crystal	symmetry	system	functional	remark	result
ordered Na0.5Li0.5O	P6_3/mmc	(11-20) surface plane, 8.2 Å slab	PBEsol	-	valence band maximum below the vacuum level 3.62 eV
Ti4C2AsP	P-6m2	(11-20) surface plane, 4.7 Å slab	LDA	doubtful: it includes the strain energy of another functional's geometry	specific surface energy 2.64 J/m2